Relaxed structures from a DFT study of AlAs (F-43m); under a constant hydrostatic pressure of 4 GPa, in shear on (111) along [11-2]

They can include metastable forms, forms that only their symmetry keeps from distorting, and reference structures, such as a clean host or a free molecule. Many lattices were held, and may come from another functional.

The crystal (AlAs), relaxed in r2SCAN with the lattice free, under a hydrostatic pressure of 4 GPa:
{"group": "F-43m", "cell": {"a": 5.586}, "sites": [["Al", "4a", 0, 0, 0], ["As", "4c", 0.25, 0.25, 0.25]]}

The crystal (AlAs), relaxed in r2SCAN with its shear strain held at 1.4% and its other strains free, under a hydrostatic pressure of 4 GPa:
{"group": "Cm", "cell": {"a": 6.81, "b": 3.957, "c": 3.973, "beta": 125.55}, "sites": [["Al", "2a", 0.4997, 0.5, 0.9994], ["As", "2a", 0.2503, 0.5, 0.2506]]}

The crystal (AlAs), relaxed in r2SCAN with its shear strain held at 3.5% and its other strains free, under a hydrostatic pressure of 4 GPa:
{"group": "Cm", "cell": {"a": 6.766, "b": 3.97, "c": 4.008, "beta": 126.01}, "sites": [["Al", "2a", 0.4992, 0.5, 0.9986], ["As", "2a", 0.2508, 0.5, 0.2514]]}

The crystal (AlAs), relaxed in r2SCAN with its shear strain held at 7% and its other strains free, under a hydrostatic pressure of 4 GPa:
{"group": "Cm", "cell": {"a": 6.698, "b": 3.992, "c": 4.067, "beta": 126.87}, "sites": [["Al", "2a", 0.4983, 0.5, 0.9974], ["As", "2a", 0.2517, 0.5, 0.2526]]}

The crystal (AlAs), relaxed in r2SCAN with its shear strain held at 10.5% and its other strains free, under a hydrostatic pressure of 4 GPa:
{"group": "Cm", "cell": {"a": 6.635, "b": 4.016, "c": 4.126, "beta": 127.84}, "sites": [["Al", "2a", 0.4975, 0.5, 0.9964], ["As", "2a", 0.2525, 0.5, 0.2536]]}

The crystal (AlAs), relaxed in r2SCAN with its shear strain held at 14% and its other strains free, under a hydrostatic pressure of 4 GPa:
{"group": "Cm", "cell": {"a": 6.578, "b": 4.04, "c": 4.184, "beta": 128.87}, "sites": [["Al", "2a", 0.4966, 0.5, 0.9955], ["As", "2a", 0.2534, 0.5, 0.2545]]}

The crystal (AlAs), relaxed in r2SCAN with its shear strain held at 17.5% and its other strains free, under a hydrostatic pressure of 4 GPa:
{"group": "Cm", "cell": {"a": 6.526, "b": 4.064, "c": 4.241, "beta": 129.96}, "sites": [["Al", "2a", 0.4955, 0.5, 0.9947], ["As", "2a", 0.2545, 0.5, 0.2553]]}

The crystal (AlAs), relaxed in r2SCAN with its shear strain held at 21% and its other strains free, under a hydrostatic pressure of 4 GPa:
{"group": "Cm", "cell": {"a": 6.476, "b": 4.087, "c": 4.297, "beta": 131.06}, "sites": [["Al", "2a", 0.4944, 0.5, 0.9936], ["As", "2a", 0.2556, 0.5, 0.2564]]}

The crystal (AlAs), relaxed in r2SCAN with its shear strain held at 24.5% and its other strains free, under a hydrostatic pressure of 4 GPa:
{"group": "Cm", "cell": {"a": 6.432, "b": 4.109, "c": 4.354, "beta": 132.2}, "sites": [["Al", "2a", 0.4931, 0.5, 0.9925], ["As", "2a", 0.2569, 0.5, 0.2575]]}

The crystal (AlAs), relaxed in r2SCAN with its shear strain held at 28% and its other strains free, under a hydrostatic pressure of 4 GPa:
{"group": "Cm", "cell": {"a": 6.393, "b": 4.13, "c": 4.41, "beta": 133.37}, "sites": [["Al", "2a", 0.4916, 0.5, 0.9912], ["As", "2a", 0.2584, 0.5, 0.2588]]}

The crystal (AlAs), relaxed in r2SCAN with its shear strain held at 31.5% and its other strains free, under a hydrostatic pressure of 4 GPa:
{"group": "Cm", "cell": {"a": 6.361, "b": 4.144, "c": 4.468, "beta": 134.55}, "sites": [["Al", "2a", 0.4896, 0.5, 0.9895], ["As", "2a", 0.2604, 0.5, 0.2605]]}

The crystal (AlAs), relaxed in r2SCAN with its shear strain held at 35% and its other strains free, under a hydrostatic pressure of 4 GPa:
{"group": "Cm", "cell": {"a": 6.323, "b": 4.152, "c": 4.422, "beta": 134.26}, "sites": [["Al", "2a", 0.0002, 0, 0.0135], ["As", "2a", 0.4998, 0, 0.7365]]}

The crystal (AlAs), relaxed in r2SCAN with its shear strain held at 42% and its other strains free, under a hydrostatic pressure of 4 GPa:
{"group": "Cm", "cell": {"a": 6.242, "b": 4.151, "c": 4.208, "beta": 131.83}, "sites": [["Al", "2a", 0.0007, 0, 0.0219], ["As", "2a", 0.4993, 0, 0.7281]]}

The crystal (AlAs), relaxed in r2SCAN with its shear strain held at 45.5% and its other strains free, under a hydrostatic pressure of 4 GPa:
{"group": "Cm", "cell": {"a": 6.215, "b": 4.137, "c": 4.108, "beta": 130.64}, "sites": [["Al", "2a", 0.0009, 0, 0.0281], ["As", "2a", 0.4991, 0, 0.7219]]}

The crystal (AlAs), relaxed in r2SCAN with its shear strain held at 38.5% and its other strains free, under a hydrostatic pressure of 4 GPa:
{"group": "Cm", "cell": {"a": 6.281, "b": 4.154, "c": 4.314, "beta": 133.06}, "sites": [["Al", "2a", 0.0004, 0, 0.0173], ["As", "2a", 0.4996, 0, 0.7327]]}

The crystal (AlAs), relaxed in PBEsol with the lattice free, under a hydrostatic pressure of 4 GPa:
{"group": "F-43m", "cell": {"a": 5.582}, "sites": [["Al", "4a", 0, 0, 0], ["As", "4d", 0.25, 0.25, 0.75]]}

The crystal (AlAs), relaxed in PBEsol with its shear strain held at 1.4% and its other strains free, under a hydrostatic pressure of 4 GPa:
{"group": "Cm", "cell": {"a": 6.805, "b": 3.955, "c": 3.97, "beta": 125.55}, "sites": [["Al", "2a", 0.4997, 0.5, 0.9994], ["As", "2a", 0.2503, 0.5, 0.2506]]}

The crystal (AlAs), relaxed in PBEsol with its shear strain held at 3.5% and its other strains free, under a hydrostatic pressure of 4 GPa:
{"group": "Cm", "cell": {"a": 6.76, "b": 3.968, "c": 4.005, "beta": 126.01}, "sites": [["Al", "2a", 0.4992, 0.5, 0.9985], ["As", "2a", 0.2508, 0.5, 0.2515]]}

The crystal (AlAs), relaxed in PBEsol with its shear strain held at 7% and its other strains free, under a hydrostatic pressure of 4 GPa:
{"group": "Cm", "cell": {"a": 6.692, "b": 3.99, "c": 4.064, "beta": 126.89}, "sites": [["Al", "2a", 0.4983, 0.5, 0.9973], ["As", "2a", 0.2517, 0.5, 0.2527]]}

The crystal (AlAs), relaxed in PBEsol with its shear strain held at 10.5% and its other strains free, under a hydrostatic pressure of 4 GPa:
{"group": "Cm", "cell": {"a": 6.63, "b": 4.014, "c": 4.122, "beta": 127.85}, "sites": [["Al", "2a", 0.4973, 0.5, 0.9962], ["As", "2a", 0.2527, 0.5, 0.2538]]}

The crystal (AlAs), relaxed in PBEsol with its shear strain held at 14% and its other strains free, under a hydrostatic pressure of 4 GPa:
{"group": "Cm", "cell": {"a": 6.571, "b": 4.038, "c": 4.179, "beta": 128.89}, "sites": [["Al", "2a", 0.4964, 0.5, 0.9953], ["As", "2a", 0.2536, 0.5, 0.2547]]}

The crystal (AlAs), relaxed in PBEsol with its shear strain held at 17.5% and its other strains free, under a hydrostatic pressure of 4 GPa:
{"group": "Cm", "cell": {"a": 6.516, "b": 4.063, "c": 4.234, "beta": 129.98}, "sites": [["Al", "2a", 0.4953, 0.5, 0.9944], ["As", "2a", 0.2547, 0.5, 0.2556]]}

The crystal (AlAs), relaxed in PBEsol with its shear strain held at 21% and its other strains free, under a hydrostatic pressure of 4 GPa:
{"group": "Cm", "cell": {"a": 6.467, "b": 4.088, "c": 4.29, "beta": 131.11}, "sites": [["Al", "2a", 0.4941, 0.5, 0.9934], ["As", "2a", 0.2559, 0.5, 0.2566]]}

The crystal (AlAs), relaxed in PBEsol with its shear strain held at 24.5% and its other strains free, under a hydrostatic pressure of 4 GPa:
{"group": "Cm", "cell": {"a": 6.421, "b": 4.109, "c": 4.346, "beta": 132.25}, "sites": [["Al", "2a", 0.4926, 0.5, 0.992], ["As", "2a", 0.2574, 0.5, 0.258]]}

The crystal (AlAs), relaxed in PBEsol with its shear strain held at 31.5% and its other strains free, under a hydrostatic pressure of 4 GPa:
{"group": "Cm", "cell": {"a": 6.346, "b": 4.135, "c": 4.459, "beta": 134.58}, "sites": [["Al", "2a", 0.4877, 0.5, 0.9876], ["As", "2a", 0.2623, 0.5, 0.2624]]}

The crystal (AlAs), relaxed in PBEsol with its shear strain held at 28% and its other strains free, under a hydrostatic pressure of 4 GPa:
{"group": "Cm", "cell": {"a": 6.382, "b": 4.124, "c": 4.402, "beta": 133.41}, "sites": [["Al", "2a", 0.4904, 0.5, 0.9901], ["As", "2a", 0.2596, 0.5, 0.2599]]}

The crystal (AlAs), relaxed in RPBE with the lattice free, under a hydrostatic pressure of 4 GPa:
{"group": "F-43m", "cell": {"a": 5.662}, "sites": [["Al", "4a", 0, 0, 0], ["As", "4c", 0.25, 0.25, 0.25]]}

The crystal (AlAs), relaxed in RPBE with its shear strain held at 1.4% and its other strains free, under a hydrostatic pressure of 4 GPa:
{"group": "Cm", "cell": {"a": 6.904, "b": 4.012, "c": 4.028, "beta": 125.54}, "sites": [["Al", "2a", 0.4997, 0.5, 0.9994], ["As", "2a", 0.2503, 0.5, 0.2506]]}

The crystal (AlAs), relaxed in RPBE with its shear strain held at 3.5% and its other strains free, under a hydrostatic pressure of 4 GPa:
{"group": "Cm", "cell": {"a": 6.859, "b": 4.024, "c": 4.064, "beta": 126.0}, "sites": [["Al", "2a", 0.4992, 0.5, 0.9986], ["As", "2a", 0.2508, 0.5, 0.2514]]}

The crystal (AlAs), relaxed in RPBE with its shear strain held at 7% and its other strains free, under a hydrostatic pressure of 4 GPa:
{"group": "Cm", "cell": {"a": 6.79, "b": 4.046, "c": 4.124, "beta": 126.85}, "sites": [["Al", "2a", 0.4984, 0.5, 0.9974], ["As", "2a", 0.2516, 0.5, 0.2526]]}

The crystal (AlAs), relaxed in RPBE with its shear strain held at 10.5% and its other strains free, under a hydrostatic pressure of 4 GPa:
{"group": "Cm", "cell": {"a": 6.727, "b": 4.069, "c": 4.183, "beta": 127.83}, "sites": [["Al", "2a", 0.4975, 0.5, 0.9965], ["As", "2a", 0.2525, 0.5, 0.2535]]}

The crystal (AlAs), relaxed in RPBE with its shear strain held at 14% and its other strains free, under a hydrostatic pressure of 4 GPa:
{"group": "Cm", "cell": {"a": 6.669, "b": 4.092, "c": 4.242, "beta": 128.84}, "sites": [["Al", "2a", 0.4965, 0.5, 0.9954], ["As", "2a", 0.2535, 0.5, 0.2546]]}

The crystal (AlAs), relaxed in RPBE with its shear strain held at 17.5% and its other strains free, under a hydrostatic pressure of 4 GPa:
{"group": "Cm", "cell": {"a": 6.616, "b": 4.115, "c": 4.3, "beta": 129.92}, "sites": [["Al", "2a", 0.4955, 0.5, 0.9945], ["As", "2a", 0.2545, 0.5, 0.2555]]}

The crystal (AlAs), relaxed in RPBE with its shear strain held at 21% and its other strains free, under a hydrostatic pressure of 4 GPa:
{"group": "Cm", "cell": {"a": 6.568, "b": 4.139, "c": 4.358, "beta": 131.06}, "sites": [["Al", "2a", 0.4944, 0.5, 0.9936], ["As", "2a", 0.2556, 0.5, 0.2564]]}

The crystal (AlAs), relaxed in RPBE with its shear strain held at 24.5% and its other strains free, under a hydrostatic pressure of 4 GPa:
{"group": "Cm", "cell": {"a": 6.522, "b": 4.162, "c": 4.414, "beta": 132.21}, "sites": [["Al", "2a", 0.4931, 0.5, 0.9925], ["As", "2a", 0.2569, 0.5, 0.2575]]}

The crystal (AlAs), relaxed in RPBE with its shear strain held at 28% and its other strains free, under a hydrostatic pressure of 4 GPa:
{"group": "Cm", "cell": {"a": 6.483, "b": 4.18, "c": 4.472, "beta": 133.37}, "sites": [["Al", "2a", 0.4914, 0.5, 0.991], ["As", "2a", 0.2586, 0.5, 0.259]]}

The crystal (AlAs), relaxed in RPBE with its shear strain held at 35% and its other strains free, under a hydrostatic pressure of 4 GPa:
{"group": "Cm", "cell": {"a": 6.406, "b": 4.2, "c": 4.481, "beta": 134.25}, "sites": [["Al", "2a", 0.0001, 0, 0.0142], ["As", "2a", 0.4998, 0, 0.7358]]}

The crystal (AlAs), relaxed in RPBE with its shear strain held at 38.5% and its other strains free, under a hydrostatic pressure of 4 GPa:
{"group": "Cm", "cell": {"a": 6.361, "b": 4.202, "c": 4.368, "beta": 133.05}, "sites": [["Al", "2a", 0.0004, 0, 0.0183], ["As", "2a", 0.4996, 0, 0.7317]]}

The crystal (AlAs), relaxed in RPBE with its shear strain held at 31.5% and its other strains free, under a hydrostatic pressure of 4 GPa:
{"group": "Cm", "cell": {"a": 6.451, "b": 4.19, "c": 4.531, "beta": 134.55}, "sites": [["Al", "2a", 0.4889, 0.5, 0.9888], ["As", "2a", 0.2611, 0.5, 0.2612]]}
